Calculated properties

compound, symmetry, case, method, remark, result
HfO2, Pca21, "Ti on Hf's site next to interstitial H, in its lowest form at each charge", DD-r2SCAN, the supercell may bias an open shell's anisotropy; not checked against measurements, "formation energy sensitivity to equibiaxial tensile strain in the (001) plane for the defect with charge 0, ∂E_form/∂ε 27 meV/%; formation energy change per unit tensile strain under [100] uniaxial stress, defect charge 0 8 meV/%"
baddeleyite (zirconium(IV) oxide), -, "Cl_{O}-F_{i} pair, in its lowest form at each charge", DD-r2SCAN, the supercell may bias an open shell's anisotropy; not checked against measurements, "rate of change of the formation energy with equibiaxial tensile strain in (001), charge -1, Fermi level at the top of the valence band -160 meV/%; slope of defect formation energy vs. tensile strain, uniaxial stress along [100], charge -1, Fermi level at the valence band edge -61 meV/%"
alpha-quartz SiO2, P3221, "Sn on Si's site next to interstitial Na, in its lowest form at each charge", DD-r2SCAN, the supercell may bias an open shell's anisotropy; depends on the cell's size; not checked against measurements, "formation energy sensitivity to equibiaxial tensile strain in the (001) plane for the defect with charge 0, ∂E_form/∂ε -154 meV/%; rate of change of the formation energy with uniaxial-stress tensile strain along [100], q = 0, lowest value over orientations -113 meV/%; strain derivative of the defect formation energy for uniaxial stress along [100] (tensile strain positive), charge state 0, maximum over defect orientations -31 meV/%"
alpha-Al2O3, R-3c, "La on Al's site next to Y on Al's site, in its lowest form at each charge", DFT (r2SCAN), the supercell may bias an open shell's anisotropy; not checked against measurements, "rate of change of the formation energy with equibiaxial tensile strain in (001), charge +2, Fermi level at the top of the valence band -841 meV/%; strain derivative of the defect formation energy for uniaxial stress along [100] (tensile strain positive), charge state +2, EF at the VBM, minimum over defect orientations -318 meV/%; formation energy change per unit tensile strain under [100] uniaxial stress, highest value over orientations, q = +2, EF at the valence band maximum -273 meV/%"